Task: estimate the mTASK result for PtN₂O₂ [R3̄m] (at 3 GPa).
Answer: calculated energy gap 2.45 eV

Task: estimate the hybrid DFT (HSE06) result for AgYAl [P6₃/mmc].
Answer: calculated energy gap 0.00 eV

Q: What does BEEF-vdW give for WTaGe₂Si₂ [Cm]?
A: The near-Fermi-level density of states (DOS, window half-width ≈ 0.2 eV) is 0.248 states/eV per atom.

Q: What does DFT (r2SCAN) give for TiZnIn₂ [P4/mmm] (in the unit cell of ScZnIn₂)?
A: The 300 K lattice-scattering resistivity in the basal plane is 16.07 μΩ·cm, the phonon-limited resistivity along the c axis at 300 K is 15.38 μΩ·cm, the dimensionless electron–phonon coupling λel-ph is 0.227 and the electron mean free path at 300 K is 11.93 nm.